Calculated properties

We ran binary-encounter-Bethe (BEB) theory on G0W0 levels//ωB97X-D3(BJ) on gaseous WCl5(SH) (name: pentachloro(sulfanyl)tungsten) (remark: not checked against measurements) and found that its total electron-impact ionization cross section at 100 eV is 25.1 Å², its total electron-impact ionization cross section at 200 eV is 19.3 Å², its total electron-impact ionization cross section at 500 eV is 11.0 Å² and its total electron-impact ionization cross section at 1000 eV is 6.57 Å². We ran binary-encounter-Bethe (BEB) theory on G0W0 levels//ωB97X-D3(BJ) on gaseous AlF3(py) (name: trifluoro(pyridine)aluminium) (remark: not checked against measurements) and found that its total electron-impact ionization cross section at 100 eV is 17.5 Å², its total electron-impact ionization cross section at 200 eV is 14.8 Å², its total electron-impact ionization cross section at 500 eV is 9.19 Å² and its total electron-impact ionization cross section at 1000 eV is 5.70 Å². When gaseous InCl3(PMe3) (name: trichloro(trimethylphosphine)indium) is calculated with binary-encounter-Bethe (BEB) theory on G0W0 levels//ωB97X-D3(BJ) (remark: not checked against measurements), the total electron-impact ionization cross section at 100 eV is 26.1 Å², the total electron-impact ionization cross section at 200 eV is 20.5 Å², the total electron-impact ionization cross section at 500 eV is 12.0 Å² and the total electron-impact ionization cross section at 1000 eV is 7.24 Å². When gaseous GeH(OH)3 (name: trihydroxygermane) is calculated with binary-encounter-Bethe (BEB) theory on G0W0 levels//ωB97X-D3(BJ) (remark: not checked against measurements), the total electron-impact ionization cross section at 100 eV is 9.19 Å², the total electron-impact ionization cross section at 200 eV is 7.71 Å², the total electron-impact ionization cross section at 500 eV is 4.73 Å² and the total electron-impact ionization cross section at 1000 eV is 2.91 Å². We ran binary-encounter-Bethe (BEB) theory on G0W0 levels//ωB97X-D3(BJ) on gaseous NHBr (name: bromohydridonitrogen) (remark: not checked against measurements) and found that its total electron-impact ionization cross section at 100 eV is 6.09 Å², its total electron-impact ionization cross section at 200 eV is 4.75 Å², its total electron-impact ionization cross section at 500 eV is 2.74 Å² and its total electron-impact ionization cross section at 1000 eV is 1.65 Å². When gaseous BCl3(thf) (name: trichloro(tetrahydrofuran)boron) is calculated with binary-encounter-Bethe (BEB) theory on G0W0 levels//ωB97X-D3(BJ) (remark: not checked against measurements), the total electron-impact ionization cross section at 100 eV is 23.6 Å², the total electron-impact ionization cross section at 200 eV is 18.6 Å², the total electron-impact ionization cross section at 500 eV is 10.8 Å² and the total electron-impact ionization cross section at 1000 eV is 6.51 Å². We ran binary-encounter-Bethe (BEB) theory on G0W0 levels//ωB97X-D3(BJ) on gaseous RhOF2 (name: difluorooxorhodium) (remark: not checked against measurements) and found that its total electron-impact ionization cross section at 100 eV is 8.70 Å², its total electron-impact ionization cross section at 200 eV is 7.83 Å², its total electron-impact ionization cross section at 500 eV is 5.11 Å² and its total electron-impact ionization cross section at 1000 eV is 3.24 Å². We ran binary-encounter-Bethe (BEB) theory on G0W0 levels//ωB97X-D3(BJ) on gaseous InF2I (name: difluoroiodoindium) (remark: not checked against measurements) and found that its total electron-impact ionization cross section at 100 eV is 10.7 Å², its total electron-impact ionization cross section at 200 eV is 9.03 Å², its total electron-impact ionization cross section at 500 eV is 5.67 Å² and its total electron-impact ionization cross section at 1000 eV is 3.55 Å². We ran binary-encounter-Bethe (BEB) theory on G0W0 levels//ωB97X-D3(BJ) on gaseous ReO3(NH2) (name: amidotrioxorhenium) (remark: not checked against measurements) and found that its total electron-impact ionization cross section at 100 eV is 11.5 Å², its total electron-impact ionization cross section at 200 eV is 9.86 Å², its total electron-impact ionization cross section at 500 eV is 6.15 Å² and its total electron-impact ionization cross section at 1000 eV is 3.82 Å². When gaseous AlCl2(dmae) (name: dichloro(2-dimethylaminoethoxo)aluminium) is calculated with binary-encounter-Bethe (BEB) theory on G0W0 levels//ωB97X-D3(BJ) (remark: not checked against measurements), the total electron-impact ionization cross section at 100 eV is 23.4 Å², the total electron-impact ionization cross section at 200 eV is 18.5 Å², the total electron-impact ionization cross section at 500 eV is 10.8 Å² and the total electron-impact ionization cross section at 1000 eV is 6.54 Å².